crystal; space group; theory; mean atomic volume [Å³/atom]
Ga2Zn2Nd; #139; DFT-r2SCAN; 18.7
Sn4Sr12OS15; #217; DFT-r2SCAN; 26.7
ScPt3B; P4mm; DFT-PBEsol; 14.7
SnBaSeS2; #62; HSE06+D3; 24.5